DFT results

- surface reaction Mo(C6H6)(CO)3(ads) → Mo(C6H6)(CO)2(ads) + CO(ads) on NH-covered Mo(110) (9.1 NH per nm²), 1.75 nm² cell: harmonic transition-state theory on RPBE//rev-vdW-DF2 (remark: the barrier may be too high, as the path starts above the reactants' lowest state; counts from the reactant's rearranged layer; the top may be too high, as its layer is in a higher form than the reactant's; may be too fast, as any rise to the separated fragments isn't counted) log10 of the probability of reaction per impinging gas molecule at 300 °C, provided the layer does not block it -13.3
- the reaction CH3OH* → CH3O* + H* on Ir(211) precovered with 9.1 CO per nm², 1.09 nm² cell: harmonic transition-state theory on r2SCAN+rVV10//rev-vdW-DF2 (remark: the same calculation in rev-vdW-DF2 missed its lab check on clean surfaces' barriers; any barrier to entering the layer is left out) log10 of the probability of reaction per impinging gas molecule at 300 °C, provided the layer does not block it -2.9
- reaction Ru(C2H5)Cp(CO)2* → RuCp(CO)2* + C2H5* on Ru(10-15) precovered with 4.1 C2H5 per nm², 1.69 nm² cell: harmonic transition-state theory on RPBE//rev-vdW-DF2 (remark: any barrier to entering the layer is left out; may be too fast, as any rise to the separated fragments isn't counted) log10 of the probability of reaction per impinging gas molecule at 300 °C, provided the layer does not block it -21.7
- decomposition of adsorbed Rh(Me-amd)(CO)2 into Rh(CH3NC(CH3)NCH2)(CO)2* plus H* on rhodium ((111) facet) preloaded with 11.4 Al per square nanometre, 1.57 nm² cell, Me-amd: N,N'-dimethylacetamidinate: harmonic transition-state theory on r2SCAN+rVV10//rev-vdW-DF2 (remark: the same calculation in rev-vdW-DF2 missed its lab check on clean surfaces' barriers; the layer has a lower arrangement that the search missed; the surface itself rearranges; the search may have missed a lower arrangement of the layer; the slab's lower magnetic state isn't used; may be too fast, as any rise to the separated fragments isn't counted) log10 of the reaction probability per gas-surface collision at 300 °C 0.0
- reaction SiH3Cl* → SiH3* + Cl* on Si-terminated NbSi2(10-12) precovered with 3.9 N(CH3)2 per nm², 1.53 nm² cell: harmonic transition-state theory on RPBE//rev-vdW-DF2 (remark: the layer rearranges into a higher form than its reference, and a lower one may exist; any barrier to entering the layer is left out; only an estimate, as no saddle converged) log10 of the probability of reaction per impinging gas molecule at 300 °C, provided the layer does not block it -15.0
- the reaction Ni(iPr-amd)2* → Ni(CH3CH(CH3)NC(CH3)NC(CH3)CH3)(iPr-amd)* + H* on Al/Ni-terminated NiAl(110) precovered with 0.6 iPr-amd per nm², 1.64 nm² cell, iPr-amd: N,N'-diisopropylacetamidinate: harmonic transition-state theory on r2SCAN+rVV10//rev-vdW-DF2 (remark: the same calculation in rev-vdW-DF2 missed its lab check on clean surfaces' barriers; any barrier to entering the layer is left out; may be too fast, as any rise to the separated fragments isn't counted) log10 of the probability of reaction per impinging gas molecule at 300 °C, provided the layer does not block it -1.7
- elementary step SiH3CH3* → SiH2CH3* + H* on the Si termination of TaSi2(10-12) at 9.2 nm⁻² Cl precoverage, 1.53 nm² cell: harmonic transition-state theory on r2SCAN+rVV10//rev-vdW-DF2 (remark: the same calculation in rev-vdW-DF2 missed its lab check on clean surfaces' barriers; the layer has a lower arrangement that the search missed; the surface itself rearranges; the layer rearranges into a higher form than its reference, and a lower one may exist; may include a further rebuilding of the surface; the layer is metastable) log10 of the probability of reaction per impinging gas molecule at 300 °C, provided the layer does not block it -11.3
- elementary step Si2H6* → SiH3SiH2* + H* on the Si termination of CoSi2(111) at 9.9 nm⁻² Cl precoverage, 1.12 nm² cell: harmonic transition-state theory on optB88-vdW//rev-vdW-DF2 (remark: the same calculation in rev-vdW-DF2 missed its lab check on clean surfaces' barriers; the layer has a lower arrangement that the search missed; the surface itself rearranges; the layer rearranges into a higher form than its reference, and a lower one may exist; may include a further rebuilding of the surface; a lower path may have been missed) log10 of the probability of reaction per impinging gas molecule at 300 °C, provided the layer does not block it -16.6
- adsorbed Si3H8 → adsorbed SiH3SiH2SiH2 + adsorbed H on Ni/Si-terminated NiSi(111) bearing 1.9 Me-amd ligands per nm², 1.54 nm² cell, Me-amd: N,N'-dimethylacetamidinate: harmonic transition-state theory on r2SCAN+rVV10//rev-vdW-DF2 (remark: the same calculation in rev-vdW-DF2 missed its lab check on clean surfaces' barriers; the layer rearranges into a higher form than its reference, and a lower one may exist; the search may have missed a lower arrangement of the layer; the saddle is mainly another motion than the bond's breaking; may be too fast, as any rise to the separated fragments isn't counted; a reactant or product has no intact minimum) log10 of the probability of reaction per impinging gas molecule at 300 °C, provided the layer does not block it -4.7
- reaction SiH4* → SiH3* + H* on Si-terminated tetragonal MoSi2(112) precovered with 4.0 PF3 per nm², 1.24 nm² cell: harmonic transition-state theory on RPBE//rev-vdW-DF2 (remark: the layer has a lower arrangement that the search missed; the surface itself rearranges; counts from the reactant's rearranged layer; the top may be too high, as its layer is in a higher form than the reactant's; the search may have missed a lower arrangement of the layer) log10 of the probability of reaction per impinging gas molecule at 300 °C, provided the layer does not block it -12.3